DFT results

compound  symmetry  system  theory  result
Mg5VO6  C2/m  -  r2SCAN+U  ΔHf -2.88 eV atom⁻¹
C6O3N6  P2_1, no. 4  (10-1)-oriented surface  r2SCAN+rVV10  specific surface energy 0.15 J m-2
AgAlBr4  P-42c  -  r²SCAN  bulk modulus 9 GPa
OsSbTe  P2_1/c, no. 14  -  Boltzmann equation in r2SCAN  fractional contribution of intermode tunnelling to κph at T = 300 K from the phonon Boltzmann equation in r2SCAN 0.39 %; ratio of maximum to minimum directional lattice thermal conductivity at 300 K from the Boltzmann transport equation with the r2SCAN functional 1.05; lowest directional κL at 300 K (r2SCAN, phonon BTE) 20.36 W/(m·K); mean relative phonon linewidth at 300 K (r2SCAN) 0.2 %; average lattice thermal conductivity at 300 K (r2SCAN) 20.68 W/(m·K)